Simulation summary

DFT-HSE06 run on ordered Mg₀.₅Zn₀.₅Ni₂ (F4̄3m), In_Zn, site fraction 1/4 finished: electronic density of states near the Fermi level (within about 0.4 eV) = 0.630 states/eV per atom
PBEsol+SOC run on NdZnAsO (P4/nmm), (101) surface, 3.6 Å film finished: surface energy = 0.74 J m⁻²
DFT-HSE06 run on barium lanthanum tantalum oxide Ba₂LaTaO₆ (R3̄), Sc_Ba, site fraction 1/8 finished: cell length a = 6.117 angstrom, lattice constant c = 14.65 angstrom, mean dopant–neighbour distance over the 3 closest atoms = 2.155 angstrom, relative change in volume per atom = -1.700 %
DFT-HSE06 run on VW2GeSi5 (I4mm), neutral Ge-on-Si antisite (site 3 of 5), 36-atom cell finished: electronic density of states near the Fermi level (within about 0.4 eV) = 0.204 states/eV per atom
optB88-vdW run on U3Pd2PtIn3 (P-6) finished: net spin moment = 0.76 μ_B/atom
DFT-PBEsol run on GdCo2B2C (I4/mmm) finished: ΔE_f = -0.48 eV/atom
DFT-HSE06 run on Tl2PbZrS4 (C2/c) finished: calculated largest gap near E_F = 1.510 eV, calculated HOMO-LUMO gap = 1.510 eV
HSE12 run on Ti2Ni2CuAl5 (P4/mbm), (100) surface, 8.7 Å film finished: electronic density of states near the Fermi level (within about 0.2 eV) = 0.366 states/eV per atom
mBEEF run on ordered In₀.₂₅Al₀.₇₅P (Cm), (010) face, 3.9 Å thick layer (remark: doubtful: it includes the strain energy of another functional's geometry) finished: surface energy = 0.64 J m⁻²
DFT-r2SCAN run on La2BiS (R-3m), (11-20) surface, 10.9 Å film finished: electronic density of states near the Fermi level (within about 0.2 eV) = 0.449 states/eV per atom
DFT-HSE06 run on beta-W, (311) face, 4.4 Å thick layer finished: calculated VBM–CBM gap = 0.00 eV; vs experiment: bulk W (β, Pm-3n): band gap = 0 eV (a metal, no gap)
DFT-r2SCAN run on cerium palladium phosphide CePdP (P6₃/mmc), (112̄0) face, 4.1 Å thick layer finished: IP = 3.61 eV
DFT-HSE06 run on Y₄AgAl₃ intermetallic, film with its surfaces parallel to the (110) planes, around 10 angstroms thick, outermost aluminum swapped out for gallium finished: electronic density of states near the Fermi level (within about 0.2 eV) = 0.492 states/eV per atom
DFT-PBEsol run on AlGaGe₂O₇ (Cc) finished: calculated VBM–CBM gap = 3.09 eV
DFT-r2SCAN run on W₂PtPd₃ intermetallic (Pmm2), (110) face, 6.8 Å thick layer finished: mean NN distance = 2.664 angstrom, slab thickness d between the centres of the outermost atoms = 4.649 angstrom, separation of the closest pair of atoms = 2.612 angstrom
DFT-HSE06 run on La6RuIr2Rh (R3), Y substituting for La (site 2 of 2), 1 in 18 finished: energy of substitution = -0.04 eV